Computed values

* the gas-phase dissociative ionization e⁻ + Bi(NMe2)3 → Bi(NMe2)2 + NMe2⁺ + 2 e⁻: B2GP-PLYP-D3(BJ)//ωB97X-D3(BJ) (remark: not checked against measurements; a ground state's spin is unsure; the ion is taken intact, though it has a lower isomer) thermodynamic threshold (T = 0 K) 10.79 eV
* gas-phase dissociative electron attachment e⁻ + Te(SMe)2 → Te(SMe)⁻ + SMe: r2SCAN-D4//ωB97X-D3(BJ) (remark: not checked against measurements) thermodynamic threshold (T = 0 K) 0.22 eV